First-principles data

Compound, Space group, System, Method, Remark, Overall ΔE per removed atom [eV]
ZrF4 (bulk), C2/c, etch reaction ZrF4(s) + HBr(g) → ZrF3Br(g) + HF(g), HSE06-D3(BJ)//r2SCAN+rVV10, only r2SCAN+rVV10 has a lab check's verdict, 2.41
AlF3 (bulk), R-3c, etch reaction AlF3(s) + 3 HI(g) → AlI3(g) + 3 HF(g), RPBE//r2SCAN+rVV10, only r2SCAN+rVV10 has a lab check's verdict, 2.64
"surface-fluorinated α-Al2O3(0001), 15.3 F nm⁻²", -, "reaction Al* + 3 F* + CO(g) → Al vacancy + AlF3(CO)(g) at a top Al atom (originally bonded to 3 O and 3 F), cell area 1.37 nm²", r2SCAN+rVV10, not checked against measurements, 4.11
bulk HfF4, C2/c, etch reaction HfF4(s) + 3 CH3OH(g) → HfF(OCH3)3(g) + 3 HF(g), ωB97M-V//r2SCAN+rVV10, only r2SCAN+rVV10 has a lab check's verdict, 4.01
GaF3(01-12) slab at its fivefold-coordinated site, -, "reaction Ga* + 3 F* + 3 CH3OH(g) → Ga vacancy + Ga(OCH3)3(g) + 3 HF(g) at a top Ga atom (originally bonded to 5 F), cell area 2.01 nm²", ωB97M-V//r2SCAN+rVV10, r2SCAN+rVV10 missed its lab check on which materials etch, 5.34
"chlorinated monoclinic HfO2(-111), with 9.2 Cl per nm²", -, "reaction Hf* + 4 Cl* + NMe3(g) → Hf vacancy + HfCl4(NMe3)(g) at a top Hf atom (originally bonded to 4 O and 3 Cl), 1.31 nm² cell", HSE06-D3(BJ)//r2SCAN+rVV10, not checked against measurements; includes the strain of a crowded layer; may include a rearrangement of the surface, 0.84
LaF3(0001), -, "reaction La* + 3 F* + en(g) → La vacancy + LaF3(en)(g) (en = ethylenediamine) at a top La atom (originally bonded to 9 F), 1.33 nm² cell", RPBE//r2SCAN+rVV10, not checked against measurements, 1.93
F-terminated bixbyite In2O3(111) (3.4 F nm⁻²), -, "reaction In* + 3 F* + 2 Hacac(g) → In vacancy + InF(acac)2(g) + 2 HF(g) at a top In atom (originally bonded to 3 O and 3 F), cell area 1.78 nm²", HSE06-D3(BJ)//r2SCAN+rVV10, r2SCAN+rVV10 missed its lab check on which materials etch, 4.87
NiCl2 (bulk), R-3m, etch reaction NiCl2(s) + 2 CO(g) → NiCl2(CO)2(g), r2SCAN+rVV10, -, 0.58